Relaxed structures from a DFT study of the step MoO2Cl2 → MoO2Cl* + Cl* on bare bixbyite In2O3(111)

They can include metastable forms, forms that only their symmetry keeps from distorting, and reference structures, such as a clean host or a free molecule. Many lattices were held, and may come from another functional. Learned potentials proposed many of the starting structures, and made any amorphous part.

A slab (2 Cl, 48 In, 1 Mo and 74 O atoms), relaxed in r2SCAN+rVV10 with the first 40 atoms held:
125
Lattice="14.3236 0 0 -7.1618 12.4046 0 0 0 22" pbc="T T F"
O -0.072 6.263 4.75
O 1.769 9.211 4.75
O -1.705 9.331 4.75
O 3.417 6.011 5.119
O -3.668 6.436 5.12
O 0.243 12.359 5.119
O 8.788 2.981 5.218
O 5.347 3.3 5.218
O 7.343 6.12 5.218
O 10.505 0.03 5.258
O 1.933 3.287 5.258
O 9.039 9.083 5.258
In -0.003 8.268 5.534
In 6.966 1.944 5.607
In 9.152 5.06 5.607
In 5.36 5.396 5.607
In -1.804 5.543 5.716
In 3.259 8.071 5.715
In -1.463 11.191 5.716
In 1.517 5.307 5.843
In -3.327 8.433 5.844
In 1.802 11.065 5.843
In 10.611 2.016 5.855
In 3.6 2.203 5.855
In 7.267 8.181 5.855
O 1.904 0.682 6.122
O 12.775 1.308 6.12
In 0.326 2.225 6.083
O 6.798 10.41 6.123
In -5.4 11.005 6.083
In 5.066 11.575 6.083
O 5.116 0.781 6.345
O 11.085 4.04 6.345
O 5.277 7.579 6.345
O -0.346 4.232 6.604
O 3.665 9.989 6.604
O -3.326 10.585 6.604
O 1.596 7.308 6.819
O -1.633 7.364 6.82
O 0.03 10.133 6.819
O 7.216 2.206 7.71
O 5.444 5.035 7.712
O 8.794 5.148 7.702
O 10.516 1.817 7.987
O 3.486 2.375 7.999
O 7.48 8.205 7.989
O 1.923 4.859 8.146
O -3.925 8.293 8.105
O 1.977 11.653 8.112
O 0.319 1.989 8.248
O -5.597 11.165 8.239
O 5.28 11.686 8.224
In 5.355 1.28 8.5
In 10.522 3.99 8.504
In 5.574 7.115 8.53
In 2.05 0.846 8.617
In 12.58 1.36 8.587
In 6.848 10.22 8.58
In 7.159 4.138 8.72
In -0.026 4.167 8.736
In -3.583 10.318 8.713
In 3.569 10.336 8.74
In 8.719 1.146 8.946
In 1.735 6.915 8.918
In 8.956 6.977 8.93
In -2.055 7.434 8.877
In 0.315 10.446 8.878
In 3.784 4.267 8.97
O -1.581 9.536 9.225
O -1.944 3.394 9.329
O -0.338 6.281 9.262
O 1.889 9.008 9.258
O 5.185 9.038 9.325
O 10.819 5.885 9.449
O -3.252 12.358 9.352
O 6.823 0.074 9.457
O 3.815 6.382 9.532
O 7.09 6.067 9.748
O 5.524 3.099 9.773
O 8.863 3.223 9.752
O 7.143 10.577 10.636
O 1.8 1.022 10.741
O 12.742 0.967 10.651
O -3.854 10.037 10.846
O 0.298 4.082 10.868
O 3.481 10.715 10.861
O 9.037 0.706 11.107
O 9.175 7.49 11.093
O 3.302 4.069 11.191
O 1.555 6.954 11.234
O -1.958 7.59 11.32
O 0.337 10.303 11.271
In -1.745 9.653 11.369
In -0.371 6.077 11.463
In 2.089 9.111 11.454
In 7.06 0.075 11.584
In -1.578 2.97 11.609
In 10.671 6.064 11.585
In 5.363 9.627 11.609
In -3.867 12.105 11.555
In 3.658 6.223 11.71
In 11.057 0.189 11.762
In 1.689 2.85 11.809
In 8.601 9.469 11.758
In 8.974 2.877 11.859
In 5.319 3.338 11.865
In 7.351 6.367 11.852
In -0.01 0.016 11.96
O -2.039 4.945 12.134
O 3.894 8.245 12.085
O -1.918 11.613 12.174
O 6.984 2.137 12.27
O 8.928 4.967 12.251
O 5.555 5.351 12.277
O 10.888 2.226 12.391
O 6.929 8.345 12.392
O 0.025 2.021 12.738
O -5.468 11.343 12.719
O 5.4 11.469 12.735
Cl 3.723 1.866 13.286
O -0.041 6.368 13.686
O 1.53 8.687 13.668
O 2.745 6.075 13.783
Mo 1.417 7.075 14.307
Cl 1.334 7.147 16.552

A slab (2 Cl, 48 In, 1 Mo and 74 O atoms), relaxed in rev-vdW-DF2 with the first 40 atoms held:
125
Lattice="14.3236 0 0 -7.1618 12.4046 0 0 0 22" pbc="T T F"
O -0.072 6.263 4.75
O 1.769 9.211 4.75
O -1.705 9.331 4.75
O 3.417 6.011 5.119
O -3.668 6.436 5.12
O 0.243 12.359 5.119
O 8.788 2.981 5.218
O 5.347 3.3 5.218
O 7.343 6.12 5.218
O 10.505 0.03 5.258
O 1.933 3.287 5.258
O 9.039 9.083 5.258
In -0.003 8.268 5.534
In 6.966 1.944 5.607
In 9.152 5.06 5.607
In 5.36 5.396 5.607
In -1.804 5.543 5.716
In 3.259 8.071 5.715
In -1.463 11.191 5.716
In 1.517 5.307 5.843
In -3.327 8.433 5.844
In 1.802 11.065 5.843
In 10.611 2.016 5.855
In 3.6 2.203 5.855
In 7.267 8.181 5.855
O 1.904 0.682 6.122
O 12.775 1.308 6.12
In 0.326 2.225 6.083
O 6.798 10.41 6.123
In -5.4 11.005 6.083
In 5.066 11.575 6.083
O 5.116 0.781 6.345
O 11.085 4.04 6.345
O 5.277 7.579 6.345
O -0.346 4.232 6.604
O 3.665 9.989 6.604
O -3.326 10.585 6.604
O 1.596 7.308 6.819
O -1.633 7.364 6.82
O 0.03 10.133 6.819
O 7.218 2.203 7.734
O 5.441 5.036 7.736
O 8.796 5.152 7.725
O 10.517 1.818 8.008
O 3.489 2.377 8.02
O 7.478 8.202 8.01
O -3.926 8.293 8.134
O 1.977 11.652 8.142
O 1.923 4.859 8.179
O 5.286 11.678 8.25
O 0.312 1.99 8.274
O -5.594 11.173 8.264
In 5.36 1.281 8.53
In 10.521 3.994 8.531
In 5.572 7.112 8.559
In 6.863 10.219 8.644
In 2.046 0.858 8.68
In 12.576 1.347 8.651
In -3.582 10.326 8.744
In 7.159 4.138 8.761
In -0.029 4.166 8.774
In 3.572 10.333 8.777
In 1.74 6.918 8.946
In -2.055 7.428 8.899
In 0.309 10.445 8.901
In 8.724 1.147 9
In 3.785 4.265 9.026
In 8.953 6.979 8.985
O -0.336 6.283 9.316
O 1.887 9.01 9.309
O -1.582 9.532 9.278
O -1.949 3.392 9.385
O 5.189 9.034 9.383
O -3.25 12.367 9.406
O 6.824 0.074 9.522
O 10.819 5.884 9.518
O 3.816 6.383 9.598
O 5.524 3.097 9.84
O 8.866 3.226 9.817
O 7.086 6.068 9.813
O 12.739 0.961 10.737
O 7.151 10.578 10.72
O 1.793 1.032 10.825
O 0.288 4.075 10.934
O -3.858 10.053 10.901
O 3.496 10.71 10.924
O 9.042 0.711 11.178
O 9.168 7.492 11.165
O 3.301 4.068 11.273
O 1.56 6.955 11.296
O 0.335 10.302 11.347
O -1.961 7.585 11.402
In -1.749 9.649 11.445
In -0.364 6.083 11.55
In 2.083 9.111 11.535
In -3.859 12.12 11.637
In 7.062 0.071 11.668
In -1.586 2.97 11.695
In 10.673 6.069 11.676
In 5.368 9.622 11.694
In 3.647 6.222 11.803
In 11.051 0.18 11.874
In 1.684 2.863 11.927
In 8.972 2.878 11.947
In 7.345 6.366 11.941
In 8.615 9.47 11.864
In 5.315 3.331 11.955
In -0.007 0.017 12.08
O 3.889 8.248 12.201
O -2.033 4.949 12.256
O -1.919 11.61 12.292
O 6.983 2.13 12.386
O 8.931 4.971 12.366
O 5.548 5.35 12.395
O 10.886 2.22 12.526
O 6.935 8.349 12.526
O -5.451 11.347 12.845
O 0.017 2.03 12.872
O 5.399 11.459 12.865
Cl 3.715 1.879 13.422
O -0.056 6.391 13.81
O 1.538 8.699 13.806
O 2.73 6.079 13.909
Mo 1.407 7.086 14.462
Cl 1.322 7.148 16.716

A slab (2 Cl, 48 In, 1 Mo and 74 O atoms), relaxed in PBEsol with the first 40 atoms held:
125
Lattice="14.3236 0 0 -7.1618 12.4046 0 0 0 22" pbc="T T F"
O -0.072 6.263 4.75
O 1.769 9.211 4.75
O -1.705 9.331 4.75
O 3.417 6.011 5.119
O -3.668 6.436 5.12
O 0.243 12.359 5.119
O 8.788 2.981 5.218
O 5.347 3.3 5.218
O 7.343 6.12 5.218
O 10.505 0.03 5.258
O 1.933 3.287 5.258
O 9.039 9.083 5.258
In -0.003 8.268 5.534
In 6.966 1.944 5.607
In 9.152 5.06 5.607
In 5.36 5.396 5.607
In -1.804 5.543 5.716
In 3.259 8.071 5.715
In -1.463 11.191 5.716
In 1.517 5.307 5.843
In -3.327 8.433 5.844
In 1.802 11.065 5.843
In 10.611 2.016 5.855
In 3.6 2.203 5.855
In 7.267 8.181 5.855
O 1.904 0.682 6.122
O 12.775 1.308 6.12
In 0.326 2.225 6.083
O 6.798 10.41 6.123
In -5.4 11.005 6.083
In 5.066 11.575 6.083
O 5.116 0.781 6.345
O 11.085 4.04 6.345
O 5.277 7.579 6.345
O -0.346 4.232 6.604
O 3.665 9.989 6.604
O -3.326 10.585 6.604
O 1.596 7.308 6.819
O -1.633 7.364 6.82
O 0.03 10.133 6.819
O 7.211 2.204 7.717
O 5.444 5.042 7.719
O 8.798 5.146 7.708
O 10.517 1.818 7.99
O 3.489 2.377 8.003
O 7.478 8.2 7.992
O -3.922 8.289 8.113
O 1.975 11.652 8.121
O 0.32 1.992 8.25
O 1.925 4.863 8.157
O -5.596 11.163 8.24
O 5.28 11.683 8.226
In 5.353 1.286 8.506
In 10.521 3.987 8.507
In 5.577 7.113 8.535
In 2.052 0.846 8.624
In 12.581 1.358 8.596
In 6.848 10.216 8.586
In 7.159 4.138 8.726
In -0.023 4.168 8.746
In -3.585 10.317 8.718
In 3.569 10.336 8.749
In 1.739 6.915 8.928
In 8.957 6.973 8.943
In -2.055 7.429 8.884
In 0.314 10.449 8.885
In 8.717 1.147 8.959
In 3.789 4.273 8.987
O -1.583 9.535 9.231
O -1.942 3.392 9.338
O -0.333 6.28 9.279
O 1.889 9.01 9.27
O 5.186 9.038 9.334
O -3.254 12.359 9.36
O 6.823 0.079 9.47
O 10.819 5.881 9.464
O 3.818 6.383 9.552
O 5.521 3.106 9.785
O 8.863 3.219 9.759
O 7.095 6.067 9.757
O 12.743 0.97 10.667
O 7.14 10.573 10.65
O 1.797 1.012 10.754
O 0.293 4.08 10.887
O -3.856 10.037 10.857
O 3.489 10.714 10.878
O 9.033 0.711 11.13
O 9.176 7.481 11.116
O 3.307 4.074 11.221
O 1.563 6.957 11.246
O -1.958 7.585 11.329
O 0.335 10.307 11.28
In -1.745 9.65 11.373
In -0.364 6.081 11.487
In 2.09 9.114 11.469
In 7.05 0.078 11.598
In -1.576 2.971 11.623
In 10.677 6.053 11.602
In 5.367 9.628 11.625
In -3.866 12.1 11.571
In 3.66 6.231 11.737
In 11.061 0.193 11.781
In 1.693 2.842 11.82
In 8.597 9.466 11.77
In 8.973 2.872 11.87
In 5.321 3.342 11.884
In 7.358 6.363 11.866
In -0.007 0.014 11.981
O 3.894 8.254 12.12
O -2.028 4.948 12.178
O -1.919 11.602 12.207
O 6.982 2.136 12.302
O 8.935 4.961 12.281
O 5.558 5.355 12.313
O 10.89 2.225 12.422
O 6.932 8.342 12.422
O -5.468 11.336 12.744
O 0.03 2.019 12.764
O 5.402 11.471 12.762
Cl 3.725 1.857 13.291
O -0.032 6.39 13.713
O 1.539 8.71 13.697
O 2.755 6.111 13.825
Mo 1.421 7.103 14.349
Cl 1.327 7.179 16.588
